First-principles data

crystal	symmetry	theory	magnetic moment [μB/atom]
monoclinic Ba₃Cd₂Sb₄	C2/m	r²SCAN+rVV10	0.00
cubic Ba₂MgBi₆	Fm3̄m	r²SCAN+rVV10	0.00
tetragonal LiTiPd₂Sb₂	I4̄2d	GGA-PBE	0.00
orthorhombic Sr₂HgF₆	Immm	r²SCAN	0.00
cubic thallium(III) bromide	I4₁32	r²SCAN+rVV10	0.00
orthorhombic CaRh₂B₂	Fddd	r²SCAN	0.00
monoclinic CaMgZnAs₂	P2/m	r²SCAN	0.00
monoclinic AgBi₃Te₄Br₂	C2/m	r²SCAN+rVV10	0.00
orthorhombic Mg₅Tl₂	Ibam	r²SCAN	0.00
TlAlF6	R-3	PBE0	0.00
trigonal YCuZnP₂	P3m1	r²SCAN	0.00
monoclinic Li₂Fe₃NbO₈	Cc	r²SCAN+U	0.36
tetragonal Rb₂BaBr₄	I4̄2d	r²SCAN+rVV10	0.00
orthorhombic MnNi₂P	Cmcm	r²SCAN+rVV10	0.00
cubic LuOs	Pm3̄m	r²SCAN	0.00
trigonal Zr₃Se₂S₄	P3m1	r²SCAN+rVV10	0.00
orthorhombic AgCO₃	Ama2	rev-vdW-DF2	0.00
rhombohedral LuYN₂	R3̄m	HSEsol	0.00
CsCdBr3	Imma	r²SCAN+rVV10	0.00
monoclinic BaMoO₃(SeO₃)	P2₁/c	r²SCAN+rVV10	0.00
Li3Hg2Re3O12	I-4m2	r²SCAN	0.00
tetragonal NaBaSF	P4/nmm	r²SCAN	0.00
monoclinic KCoF₄	Cm	r²SCAN	0.22
pyrite-type tin dioxide	Pa3̄	HSE	0.00